First-principles data

Mn3Ga2O8 in C2/m | hybrid DFT (HSE06) | clamped-ion dielectric permittivity ε(∞) 4.64 | optical refractive index 2.15 | double refraction 0.215 | reflectance in the transparent region below the gap 0.134 | electronic polarizability 18.5 Å³ per formula unit
AlNb3(PO4)6 in R3 | DFT (r2SCAN) | clamped-ion dielectric permittivity ε(∞) 3.23 | ionic permittivity 7.25 | optical refractive index 1.80 | double refraction 0.039 | reflectance in the transparent region below the gap 0.081 | electronic polarizability 47.9 Å³ per formula unit
LiCrSi2O6 in C2/c | hybrid DFT (HSE06) | clamped-ion dielectric permittivity ε(∞) 3.11 | optical refractive index 1.76 | double refraction 0.011 | reflectance in the transparent region below the gap 0.076 | electronic polarizability 10.1 Å³ per formula unit
Ba3InS4Cl in I4/mcm | hybrid DFT (HSE06) | clamped-ion dielectric permittivity ε(∞) 4.59 | optical refractive index 2.14 | double refraction 0.059 | reflectance in the transparent region below the gap 0.132 | electronic polarizability 32.6 Å³ per formula unit